{"formula": "L12-ordered CuAu3(111) on top of ε-GaSe(0001)", "xc": "r²SCAN+rVV10 with HSE06 band edges", "remark": "this method failed a lab check: a barrier's change between two metals on one substrate", "ΦBn [eV]": 0.59, "ΦBp [eV]": 1.19}
{"formula": "bilayer LuCl(OH)2 (space group 62)", "xc": "r²SCAN+rVV10", "work of separation W_sep [J m-2]": 0.787, "tangential interface stiffness (Kt) [GPa/nm]": 50.2, "vertical gap between the layers' outermost atomic centres [angstrom]": 0.919}
{"formula": "Nb3W on amorphous HfO2", "xc": "r2SCAN", "remark": "a learned potential made the glass; this method failed a lab check: effective work function on HfO₂", "effective work function [eV]": 3.781}
{"formula": "P4/nmm LaOCl(001) on Fm-3m Cu(100)", "xc": "r²SCAN+rVV10", "remark": "this method missed its lab check", "film material's bulk k-value (static, out-of-plane)": 10.5, "electronic contribution to the film material's bulk dielectric constant along the normal": 3.95}
{"formula": "rhombohedral RbSmO2(10-14) on an orthorhombic Cs2S3(110) substrate", "xc": "r²SCAN+rVV10 with HSE06 band edges", "remark": "4f levels left out", "band offset VBM(RbSmO2) − VBM(Cs2S3) [eV]": -0.78, "band offset CBM(RbSmO2) − CBM(Cs2S3) [eV]": 1.69}
{"formula": "rhombohedral InSe(0001) on a cubic CeO2(111) substrate", "xc": "r²SCAN+rVV10 with HSE06 band edges", "band offset VBM(InSe) − VBM(CeO2) [eV]": 1.24, "band offset CBM(InSe) − CBM(CeO2) [eV]": -1.11}
{"formula": "hexagonal WS2(0001) deposited on monoclinic La2Si2O7(011)", "xc": "r²SCAN+rVV10", "W_sep [J m-2]": 0.34, "shortest interatomic distance across the interface [angstrom]": 3.15, "interface dipole barrier [eV]": 0.55}
{"formula": "4H-SiC(000-1)/ScRh interface", "xc": "r²SCAN with HSE06 band edges", "remark": "this method failed its lab check", "ΦBn [eV]": 1.78, "ΦBp [eV]": 1.35}